1. Cd2BeO3 in Cmc21: HSE magnetic moment 0.00 μB per atom
2. tetragonal MnFeGa intermetallic in P4/mmm, #123: r²SCAN magnetic moment 1.13 μB per atom
3. tetragonal HoFe4Ge2 (holmium iron germanide) in P42/mnm, #136: r²SCAN (remark: 4f moments left out) magnetic moment 1.41 μB per atom
4. tetragonal LaSnO (lanthanum tin oxide) in P4/nmm, #129: HSE magnetic moment 0.00 μB per atom
5. orthorhombic Ti3Mo13 intermetallic in Amm2, #38: r²SCAN+rVV10 magnetic moment 0.00 μB per atom
6. NdBi3S6 in P21/m: r²SCAN+rVV10 (remark: 4f moments left out) magnetic moment 0.00 μB per atom
7. rhombohedral ZnInPSe in R3m, #160: r²SCAN+rVV10 magnetic moment 0.00 μB per atom
8. trigonal Sc3N2S in P-3m1, #164: r²SCAN+rVV10 magnetic moment 0.00 μB per atom
9. CaSnI4 in P2/m: HSE magnetic moment 0.00 μB per atom
10. trigonal Te in P3121, #152: r²SCAN+rVV10 magnetic moment 0.00 μB per atom
11. cubic Sm4RhIn intermetallic in F-43m, #216: r²SCAN (remark: 4f moments left out) magnetic moment 0.00 μB per atom
12. monoclinic La2Ga2Ge3 (lanthanum gallium germanide) in C2/m, #12: r²SCAN magnetic moment 0.00 μB per atom
13. hexagonal YAuGe (yttrium gold germanide) in P63mc, #186: r²SCAN magnetic moment 0.00 μB per atom
14. monoclinic SiSeS in P21/c, #14: r²SCAN+D4 magnetic moment 0.00 μB per atom
15. tetragonal NaPtGe2As in I4mm, #107: r²SCAN magnetic moment 0.00 μB per atom
16. monoclinic Mg2CdSe3 (magnesium cadmium selenide) in Cc, #9: r²SCANh magnetic moment 0.00 μB per atom
17. tetragonal AgAl3Sb2Te2 in P-4m2, #115: r²SCAN magnetic moment 0.00 μB per atom
18. Cd2AsBr in I-42d: r²SCAN+rVV10 magnetic moment 0.00 μB per atom
19. Li2SrSiS4 in I-42m: r²SCAN+rVV10 magnetic moment 0.00 μB per atom
20. orthorhombic Cr2SiO4 in Fddd, #70: HSE magnetic moment 0.00 μB per atom
21. monoclinic Mn5Al intermetallic in C2/m, #12: r²SCAN magnetic moment 0.00 μB per atom
22. tetragonal La2Ni4ZnGe3 (lanthanum nickel zinc germanide) in P4mm, #99: GGA-PBEsol magnetic moment 0.00 μB per atom
23. ilmenite-type ZnGeO3: HSE magnetic moment 0.00 μB per atom
24. monoclinic AgCoF5 (silver cobalt fluoride) in C2/c, #15: r²SCAN+U magnetic moment 0.00 μB per atom
25. ZnBeTe2 in P-4m2: HSEsol magnetic moment 0.00 μB per atom
26. orthorhombic LaHo2S4 (lanthanum holmium sulfide) in Cmcm, #63: r²SCAN (remark: 4f moments left out) magnetic moment 0.00 μB per atom
27. orthorhombic Rb2PdTe2 (rubidium palladium telluride) in Immm, #71: r²SCAN magnetic moment 0.00 μB per atom
28. zircon LuVO4: HSE06+D3 magnetic moment 0.00 μB per atom
29. monoclinic Zn3Sb2 (zinc antimonide) in C2/m, #12: r²SCAN magnetic moment 0.00 μB per atom
30. tetragonal LaNi2P2 (lanthanum nickel phosphide) in P4/nmm, #129: r²SCAN magnetic moment 0.00 μB per atom
31. hexagonal MoGe2 (molybdenum germanide) in P6222, #180: r²SCAN magnetic moment 0.00 μB per atom
32. ScIr3B2 in P6/mmm: r²SCAN (remark: the magnetic order is undecided) magnetic moment 0.00 μB per atom